[r2SCAN+SOC] ordered ScPtGa1.5Al0.5 (Cm): DOS within ~0.4 eV of EF = 0.361 states/eV per atom